DFT results

* orthorhombic CaO6Pd2Sr (Amm2): DFT-LDA mean electron effective mass 1.07 m_e
* rhombohedral Al3Ga4P7 (R3m): HISS mean electron effective mass 0.35 m_e
* monoclinic Ba2C2Te (C2/m): GGA-PBEsol (remark: doubtful) mean electron effective mass 0.50 m_e
* tetragonal F2Se2Sr2Zn (P-4m2): r²SCAN mean electron effective mass 0.29 m_e
* orthorhombic GePtS2Se2 (Imm2): HSE mean electron effective mass 0.37 m_e
* tetragonal MgSe4SiTl2 (I-42m): GGA-PBEsol mean electron effective mass 0.28 m_e
* orthorhombic AlAsGa2P2 (Imm2): GGA-PBEsol (remark: doubtful) mean electron effective mass 0.36 m_e
* orthorhombic LiNa2RbSSe (Imm2): HSE mean electron effective mass 0.31 m_e
* rhombohedral CaPbSSe (R3m): r²SCAN mean electron effective mass 0.26 m_e
* tetragonal MgS4SiTl2 (I-42m): GLLB-SC mean electron effective mass 0.33 m_e
* trigonal Hf2SSe5Sn (P3m1): HSE06+D3(BJ) mean electron effective mass 0.41 m_e
* tetragonal N4WZn3 (I-42m): EV93 mean electron effective mass 0.67 m_e
* monoclinic BaIn2Se2Te2 (C2): BEEF-vdW mean electron effective mass 0.33 m_e
* monoclinic As2CdO7Zn (Cc): r²SCAN mean electron effective mass 0.31 m_e
* monoclinic AlCl6Lu (C2): r2SCAN+D3(BJ)-ATM+SOC mean electron effective mass 1.23 m_e
* rhombohedral I6In2RbY (R3): r²SCAN (remark: doubtful) mean electron effective mass 1.81 m_e
* Mg3BN3 (P4/mmm): GLLB-SC mean electron effective mass 0.35 m_e
* tetragonal AsInO4 (I41/a): r²SCAN mean electron effective mass 0.23 m_e
* monoclinic BiNa2Se2Te2Y (P2/m): r2SCAN+D3(BJ)-ATM (remark: doubtful) mean electron effective mass 0.36 m_e
* monoclinic KLaO6Sn2 (C2/m): HSE mean electron effective mass 0.46 m_e
* B4P2AsSb (P-4m2): mBJ mean electron effective mass 0.34 m_e
* rhombohedral As2CdO6Pb (R3): GGA-PBEsol mean electron effective mass 1.16 m_e
* monoclinic AsBa3Br2SbSr (Pm): HSE (remark: doubtful) mean electron effective mass 0.44 m_e
* hexagonal GaKSi (P63/mmc): r²SCAN mean electron effective mass 0.32 m_e